First-principles data

At the PBEsol level, LaTi2Ir2 [I4/mmm, No. 139] shows a calculated band gap of 0.00 eV.
At the HSEsol+SOC level, TiB [Cmcm] shows a calculated band gap of 0.00 eV. Experimentally, TiB (Pnma) has a band gap of 0 eV (a metal, no gap).